Simulation summary

DD-r²SCANH run on C10H8I2N2Pt (space group C2/c), at 0.5 GPa finished: theoretical smallest direct gap = 3.468 eV
HISS run on triclinic GaSeS (space group P1) finished: theoretical smallest direct gap = 2.115 eV, hole mass (harmonic mean over directions) = 0.941 m_e